When Ga2Te2Se in Cc is calculated with MACE-MPA-0 (machine-learned potential), the volume per atom is 31.1 Å³/atom.

When Ga6Te2SSe3 in P321 is calculated with PBE+D3(BJ), the directionally averaged hole effective mass (harmonic mean) is 0.192 m_0 and the enthalpy of mixing ΔH_mix from the P-6m2 end members Ga2TeSe and Ga2SSe is -6.684 meV atom⁻¹.

We ran DFT-PBEsol on Si2CGe in Cm and found that its shortest interatomic contact is 1.898 Å.

When NbTa3C4(010) surface in C2/m (slab thickness = 6.3 Å) is calculated with DFT (r2SCAN), the work function is 4.11 eV.

We ran DFT-PBEsol on the (0001) surface of Si3As3N in P63/m (7.7 Å film) and found that its surface energy is 0.42 J m⁻².

When aluminum at the silicon position (site 1 of 3) in Sn2GeSi5 in Cm (20% Al doping) is calculated with DFT-PBE, the theoretical energy gap between occupied and unoccupied states is 0.000 eV.

We ran DFT (r2SCAN) on Sn4Pd4TiZr3 in P-43m and found that its enthalpy of formation is -0.81 eV/atom.

When ScCsF4(100) surface in I-4m2 (slab thickness = 4.1 Å) is calculated with optB88-vdW, the ionisation energy is 7.99 eV.

When Ni8TiZrAs4 in Cmmm is calculated with DFT-PBE (remark: doubtful: it includes the strain energy of another functional's geometry), the enthalpy of formation is -0.44 eV/atom.

When a neutral hydrogen interstitial in stishovite (SiO2) in P42/mnm (in the silicon-rich limit, using a cell of 24 atoms) is calculated with MACE-MPA-0 (machine-learned potential), the defect formation enthalpy ΔH_f is 1.72 eV.

We ran AM05 on PtOsO4(010) surface in Cmmm (slab thickness = 12.9 Å) (remark: doubtful: it includes the strain energy of another functional's geometry) and found that its surface energy is 0.95 J m⁻².

We ran DFT-PBEsol on AlYLiSi2(100) surface in Imm2 (slab thickness = 6.0 Å) and found that its work function is 3.88 eV.

We ran r2SCAN+D3(BJ) on Sb substituting for Mg (site 3 of 3) in CdMg5Te6 in C2 (1 in 15) and found that its theoretical largest gap near E_F is 0.808 eV and its theoretical energy gap between occupied and unoccupied states is 0.000 eV.

When the (001) surface of anatase-type SnO2 in I41/amd (15.6 Å film) is calculated with DFT-PBE, the surface energy is 1.39 J m⁻².

We ran DFT (r2SCAN) on FeB-type HfSi and found that its electronic density of states near the Fermi level (within about 0.2 eV) is 0.194 states/eV per atom.

When a neutral vacant bromine site in K4Cl3Br in R-3m (in-plane biaxial strain of +1%, (0001) orientation (pseudocubic {111}), 32-atom simulation cell) is calculated with DFT-PBEsol, the average outward movement of the atoms coordinating the defect site is -0.003 Å and the largest displacement magnitude among host-lattice atoms is 0.005 Å.